Within r²SCAN, Pd₂Bi (space group Cmc2₁) is found to have an abs. cross section per particle volume (small sphere in water, 400–700 nm) of 19 μm²/μm³ and an abs. cross section per particle volume (small sphere in water, 700–1350 nm) of 4.4 μm²/μm³.
LaNi₄Ge (space group Cmmm) was studied in r²SCAN, where its C44 equals 37.7 GPa, its C55 equals 83.7 GPa and its C66 equals 41.9 GPa.
HfRh₂Si₂ (space group I4/mmm) was studied in r²SCAN, where its shortest Si–Si distance equals 2.29 angstrom, its nearest-neighbour Rh–Si distance equals 2.36 angstrom and its nearest-neighbour Hf–Si distance equals 2.99 angstrom.
Within r2SCAN+rVV10, CeYbSe3 (space group Cmcm) is found to have an imaginary part of the interband dielectric function at 3 eV of 4.2 and an imaginary part of the interband dielectric function at 5 eV of 9.3.